Calculated properties

Task: estimate the HSE06 result for the (11-20) face of trigonal CoCu3In6 [P3m1] (t_film = 8.9 Å) (remark: doubtful).
Answer: near-Fermi-level density of states (DOS, window half-width ≈ 0.2 eV) 0.268 states/eV per atom

Q: What does r2SCAN give for trigonal NiAuIn2 [P-3m1]?
A: The near-Fermi-level density of states (DOS, window half-width ≈ 0.2 eV) is 0.398 states/eV per atom and the average electron speed at the Fermi level is 8.996 10⁵ m/s.

Q: What does r2SCAN+D3(BJ) give for the (110) face of cubic BaSrMgIn [F-43m] (t_film = 5.8 Å)?
A: The near-Fermi-level density of states (DOS, window half-width ≈ 0.2 eV) is 0.926 states/eV per atom.

Task: estimate the r2SCAN+SOC result for tetragonal LaCuIrGe2 [I-4m2].
Answer: near-Fermi-level density of states (DOS, window half-width ≈ 0.2 eV) 0.578 states/eV per atom

Task: estimate the rev-vdW-DF2 result for cubic ScHfIrCu [F-43m].
Answer: near-Fermi-level density of states (DOS, window half-width ≈ 0.2 eV) 0.702 states/eV per atom and average electron speed at the Fermi level 3.903 10⁵ m/s

Task: estimate the r2SCAN result for monoclinic Hf4S [P2/c].
Answer: near-Fermi-level density of states (DOS, window half-width ≈ 0.2 eV) 0.516 states/eV per atom

Q: What does r2SCAN give for the (11-20) face of rhombohedral BaMgCu2 [R-3m] (t_film = 6.8 Å) (remark: doubtful)?
A: The near-Fermi-level density of states (DOS, window half-width ≈ 0.2 eV) is 0.488 states/eV per atom.

Q: What does BEEF-vdW give for the (101) face of tetragonal PtSn4 [P4/nbm] (t_film = 8.5 Å)?
A: The near-Fermi-level density of states (DOS, window half-width ≈ 0.2 eV) is 0.366 states/eV per atom.

Q: What does HSE06 give for the (110) face of monoclinic Zr8N2O3 [C2/m] (t_film = 11.0 Å)?
A: The near-Fermi-level density of states (DOS, window half-width ≈ 0.2 eV) is 0.428 states/eV per atom.

Task: estimate the vdW-DF3-opt2 result for tetragonal Zr2TaRh [P4/mmm].
Answer: near-Fermi-level density of states (DOS, window half-width ≈ 0.2 eV) 0.889 states/eV per atom and average electron speed at the Fermi level 3.615 10⁵ m/s

Task: estimate the r2SCAN+D3(BJ) result for the (100) face of tetragonal SrAu2Zn2 [I4/mmm] (t_film = 8.4 Å) (remark: doubtful).
Answer: near-Fermi-level density of states (DOS, window half-width ≈ 0.2 eV) 0.418 states/eV per atom

Task: estimate the LDA (VWN) result for the (110) surface of Mg3Gd [Fm-3m] (7.7 Å film) (remark: not the ground state; doubtful).
Answer: near-Fermi-level density of states (DOS, window half-width ≈ 0.2 eV) 1.214 states/eV per atom